First-principles data

Compound & Symmetry & Method & Result & experiment \\
\hline
V2Se & P4/nmm & r2SCAN+rVV10 & density 6.30 g/cm³; energy above competing phases 172 meV/atom; cohesive energy 4.73 eV/atom; states at Fermi level 0.51 per eV per atom & - \\
Y2O3 & R-3c & r2SCAN & density 5.15 g/cm³; cohesive energy 7.17 eV/atom & Y2O3 (Ia-3): cohesive energy = 7.257 eV per atom (heats of formation); Y2O3 (cubic, Mn2O3 type, Ia-3): density = 5.01 g/cm³ (X-ray cell dimensions) \\
zircon-type dysprosium vanadate & - & r2SCAN & density 5.79 g/cm³; energy above competing phases -203 meV/atom & - \\
BiFe$_3$O$_6$ & P2$_1$2$_1$2$_1$, #19 & r2SCAN+U+rVV10 & density 6.91 g/cm³ & - \\
Ca3La2N4 & Cc & r2SCAN & density 4.30 g/cm³; energy above competing phases 45 meV/atom; cohesive energy 4.86 eV/atom & - \\
Cu$_3$KNi$_5$ & P3, #143 & r2SCAN & density 5.78 g/cm³; energy above competing phases 61 meV/atom; cohesive energy 3.92 eV/atom; states at Fermi level 0.85 per eV per atom & - \\
InSi & P$\bar{3}$m1, #164 & r2SCAN & density 5.15 g/cm³; energy above competing phases 211 meV/atom; cohesive energy 3.32 eV/atom; states at Fermi level 0.26 per eV per atom & - \\
HfO$_5$W & Cc, #9 & r2SCAN+rVV10 & density 8.42 g/cm³; energy above competing phases 84 meV/atom; cohesive energy 7.09 eV/atom & - \\